Simulation summary

Crystal  Case  Functional  Remark  Result
dissociation of adsorbed COOH into adsorbed CO$_2$ and H on Ru(10$\bar{1}$5)  -  r²SCAN+rVV10//rev-vdW-DF2  the same calculation in rev-vdW-DF2 missed its lab check  energy barrier for the surface reaction from the adsorbed initial state 0.75 eV
CH$_3$CHCH$_2$N(CH$_3$)CH$_3$_ads → CH$_3$CHCHN(CH$_3$)CH$_3$_ads + H_ads on aluminum-terminated theta-phase CuAl$_2$(001)  -  r²SCAN+rVV10//rev-vdW-DF2  the same calculation in rev-vdW-DF2 missed its lab check  energy barrier for the surface reaction from the adsorbed initial state 1.50 eV
the reaction CH2CHCHCHO* → CH2CHCHCO* + H* on Rh(211)  -  RPBE//rev-vdW-DF2  -  energy barrier for the surface reaction from the adsorbed initial state 1.20 eV
reaction Ta(N(CH3)2)4N* → Ta(N(CH3)2)4* + N* on N-terminated ε-TaN(10-11)  -  r²SCAN+rVV10//rev-vdW-DF2  the same calculation in rev-vdW-DF2 missed its lab check; the saddle has no imaginary mode on a rigid slab; the barrier may be too low, as DFT didn't follow the whole path  energy barrier for the surface reaction from the adsorbed initial state 1.52 eV
CH$_2$NH$_2$(ads) → CHNH$_2$(ads) + H(ads) on Al$_3$Sc(111) with mixed Al/Sc termination  -  r²SCAN+rVV10//rev-vdW-DF2  the same calculation in rev-vdW-DF2 missed its lab check  energy barrier for the surface reaction from the adsorbed initial state 1.17 eV
dissociation of adsorbed CH$_3$CNCH$_3$ into adsorbed CH$_3$NCCH$_2$ and adsorbed H on the Ru/Si-terminated (110) surface of CsCl-type RuSi  -  RPBE//rev-vdW-DF2  -  energy barrier for the surface reaction from the adsorbed initial state 1.35 eV
the reaction CH3N* → CH2N* + H* on Si-terminated TaSi2(10-12)  -  rev-vdW-DF2  this method missed its lab check; the surface itself rearranges  energy barrier for the surface reaction from the adsorbed initial state 1.04 eV
Mo(PF$_3$)(a) → Mo(a) + PF$_3$(a) on the (112) face of tetragonal MoSi$_2$ terminated by Si  -  rev-vdW-DF2  this method missed its lab check  energy barrier for the surface reaction from the adsorbed initial state 1.36 eV
the reaction IrCl* → Ir* + Cl* on Si-terminated IrSi(011) (axes b < a < c)  -  optB88-vdW//rev-vdW-DF2  the same calculation in rev-vdW-DF2 missed its lab check  energy barrier for the surface reaction from the adsorbed initial state 0.34 eV
SiH$_2$CH$_3$* -> SiHCH$_3$* + H* on RhSi(011) with the MnP structure, Si-terminated, in the b < a < c setting  -  rev-vdW-DF2  this method missed its lab check  energy barrier for the surface reaction from the adsorbed initial state 0.18 eV
the reaction HI* → H* + I* on Si-terminated HfSi(210) (axes b < c < a)  -  rev-vdW-DF2  this method missed its lab check; the saddle is mainly another motion than the bond's breaking  energy barrier for the surface reaction from the adsorbed initial state 0.11 eV; E$_a$,app (from the gas-phase reactant) -0.63 eV
dissociation of SiClN(C(CH$_3$)(NCH$_3$))(CH$_3$)* into SiN(C(CH$_3$)(NCH$_3$))(CH$_3$)* and Cl* on Si-terminated CoSi$_2$(111)  -  r²SCAN+rVV10//rev-vdW-DF2  the same calculation in rev-vdW-DF2 missed its lab check  energy barrier for the surface reaction from the adsorbed initial state 1.38 eV
the reaction SiHBr2* → SiBr2* + H* on Mo(111)  -  rev-vdW-DF2  this method missed its lab check; the path may rise further; only an estimate, as no saddle converged; further bonds break past the saddle  energy barrier for the surface reaction from the adsorbed initial state 0.19 eV
surface decomposition of SiBr$_2$I* to SiBr$_2$* + I* on the Si termination of tetragonal-phase WSi$_2$(112)  -  RPBE//rev-vdW-DF2  -  energy barrier for the surface reaction from the adsorbed initial state 0.41 eV
the reaction CH3CCHC(CH3)O* → CH3CCHCCH3* + O* on Al/Ni-terminated NiAl(110)  -  r²SCAN+rVV10//rev-vdW-DF2  the same calculation in rev-vdW-DF2 missed its lab check  energy barrier for the surface reaction from the adsorbed initial state 0.35 eV
the reaction Al(CH3)3Cl* → Al(CH3)3* + Cl* on Al-terminated Al3Ti(110)  -  rev-vdW-DF2  this method missed its lab check; only an estimate, as no saddle converged  energy barrier for the surface reaction from the adsorbed initial state 0.27 eV
reaction Mo(N(CH3)2)2(NH)* → Mo(HN(CH3)2)(N(CH3)2)N* on Mo/N-terminated β-Mo2N(001)  -  r²SCAN+rVV10//rev-vdW-DF2  the same calculation in rev-vdW-DF2 missed its lab check  energy barrier for the surface reaction from the adsorbed initial state 1.68 eV
dissociation of adsorbed Al(C$_2$H$_5$)$_2$(acac) into adsorbed Al(C$_2$H$_5$)$_2$ and adsorbed acac on Al/Co-terminated CoAl(110)  acac: acetylacetonate  r²SCAN+rVV10//rev-vdW-DF2  the same calculation in rev-vdW-DF2 missed its lab check; the program warned about an electronic state; DFT didn't follow the whole path; the slab's lower magnetic state isn't used  energy barrier for the surface reaction from the adsorbed initial state 0.86 eV; E$_a$,app (from the gas-phase reactant) -1.33 eV
Br atom transfer from adsorbed SiBrCl$_2$ to the Si-terminated Mo$_3$Si(110) surface, leaving SiCl$_2$*  -  r²SCAN+rVV10//rev-vdW-DF2  the same calculation in rev-vdW-DF2 missed its lab check  energy barrier for the surface reaction from the adsorbed initial state 0.24 eV
dissociation of adsorbed NH$_3$ into adsorbed NH$_2$ and H on Co(0001)  -  RPBE//rev-vdW-DF2  -  energy barrier for the surface reaction from the adsorbed initial state 1.34 eV; E$_a$,app (from the gas-phase reactant) 0.93 eV
ring-opening step cyclo[CHCHCHCHCHCHCHCH]* → CHCHCHCHCHCHCHCH* on the Cu(111) surface  -  r²SCAN+rVV10//rev-vdW-DF2  the same calculation in rev-vdW-DF2 missed its lab check; only an estimate, as no saddle converged  energy barrier for the surface reaction from the adsorbed initial state 2.07 eV; E$_a$,app (from the gas-phase reactant) -0.47 eV
C2* decomposition to 2 C* over HfN(100) with mixed Hf–N termination  -  rev-vdW-DF2  this method missed its lab check; the program warned about an electronic state  energy barrier for the surface reaction from the adsorbed initial state 2.91 eV
H atom transfer from adsorbed CH$_3$NCH$_2$ to the Al-terminated RuAl(100) surface, leaving CH$_3$NCH*  -  RPBE//rev-vdW-DF2  -  energy barrier for the surface reaction from the adsorbed initial state 0.45 eV; E$_a$,app (from the gas-phase reactant) -0.45 eV
reaction Ir(cyclo[CCH2CH2CHCHCH2CH2CH])(Cp)* → Ir(Cp)* + cyclo[CCH2CH2CHCHCH2CH2CH]* on Ir(211)  -  RPBE//rev-vdW-DF2  the barrier may be far too high, as the path may not begin at the reactant's lowest pose  energy barrier for the surface reaction from the adsorbed initial state 0.77 eV
the reaction CH2C* → CHC* + H* on Si-terminated C49-TiSi2(021) (axes a < c < b)  -  rev-vdW-DF2  this method missed its lab check  energy barrier for the surface reaction from the adsorbed initial state 0.73 eV
H atom transfer from adsorbed CH$_2$CHC to the Si-terminated NiSi$_2$(111) surface, leaving CHCHC*  -  optB88-vdW//rev-vdW-DF2  the same calculation in rev-vdW-DF2 missed its lab check  energy barrier for the surface reaction from the adsorbed initial state 1.42 eV
H$_2$O(ads) → OH(ads) + H(ads) on RhAl(110) with mixed Al/Rh termination  -  rev-vdW-DF2  this method missed its lab check  energy barrier for the surface reaction from the adsorbed initial state 0.52 eV; E$_a$,app (from the gas-phase reactant) -0.02 eV
dissociation of adsorbed NHN into adsorbed NH and N on W(110)  -  r²SCAN+rVV10//rev-vdW-DF2  the same calculation in rev-vdW-DF2 missed its lab check  energy barrier for the surface reaction from the adsorbed initial state 0.20 eV
the reaction Ti(cyclo[CCHCHCHCH])Cl3* → TiCl3* + cyclo[CCHCHCHCH]* on Al-terminated γ-TiAl(110)  -  r²SCAN+rVV10//rev-vdW-DF2  the same calculation in rev-vdW-DF2 missed its lab check; the slab's lower magnetic state isn't used  energy barrier for the surface reaction from the adsorbed initial state 0.64 eV
SiH$_3$Cl(ads) → SiH$_3$(ads) + Cl(ads) on NiSi(111) with mixed Ni/Si termination  -  rev-vdW-DF2  this method missed its lab check; a lower path, on which other bonds change too, may exist  energy barrier for the surface reaction from the adsorbed initial state 0.48 eV; E$_a$,app (from the gas-phase reactant) 0.13 eV
dissociation step *Ni(CH$_2$CHCH$_2$)(CH$_2$CHCH) → *Ni(CH$_2$CHCH$_2$) + *CH$_2$CHCH on the (111) facet of Ni  -  RPBE//rev-vdW-DF2  the saddle has no imaginary mode on a rigid slab  energy barrier for the surface reaction from the adsorbed initial state 0.76 eV